[GGA-PBE] half-Heusler NbIrGe: formation energy = -0.61 eV per atom
[r2SCANh] SnAs2O7 in C2: formation energy = -1.44 eV per atom
[r2SCAN+U] NiGa2O4 in Imma: formation energy = -1.95 eV per atom
[GGA-PBEsol] rhombohedral lithium thioantimonate in R3c: formation energy = -0.81 eV per atom
[GGA-PBEsol] cubic Cr1 Ir6 V1 in Fm3̄m: formation energy = -0.35 eV per atom
[r²SCAN] cubic Hg2 Rb1 in Fd3̄m: formation energy = -0.23 eV per atom
[r2SCAN+U] tetragonal Ba1 Fe1 O6 Ra1 Te1 in I4̄m2: formation energy = -2.23 eV per atom
[r²SCAN] NiV2Br6 in P-31m: formation energy = -1.10 eV per atom
[r²SCAN] cubic Ag1 H1 Te1 in P2₁3: formation energy = 0.08 eV per atom
[r2SCAN+rVV10] triclinic Br2 Ni1 Se6 in P1̄: formation energy = -0.15 eV per atom
[r2SCAN+rVV10] hexagonal cesium strontium iodide in P6₃/mmc: formation energy = -1.80 eV per atom
[HSEsol] tetragonal Al2 Cu1 N4 P1 in P4̄2m: formation energy = -0.94 eV per atom
[GGA-PBE] HfTiNb2Ru4 in P4/mmm: formation energy = -0.45 eV per atom
[GGA-PBE] tetragonal As2 Ir2 U1 in P4/nmm: formation energy = -0.40 eV per atom
[r²SCAN] hexagonal Mn4 Pb1 Sb3 in P6̄m2: formation energy = -0.14 eV per atom
[r²SCAN] orthorhombic Ag1 Cr1 S4 Zr1 in Imma: formation energy = -1.19 eV per atom